Simulation summary

compound & system & functional & remark & minimum Ge–Ge bond length [angstrom] & d$_{max}$(Ge–Ge) [angstrom] & d(Ge–O_ads) [angstrom] \\
\hline
bare Ge(100), with buckled dimers (p(2×2)) & surface Ge atom (bonded to 2 Ge, and to O of the adsorbate; 0.8 Å below the adsorbate-free surface's top heavy atom) beside reacted N2O (split into N2 (with no bond to the surface) and O (on Ge)), coverage 0.78 per nm² & r2SCAN+rVV10 & other products may be lower & 2.43 & 2.44 & 1.74 \\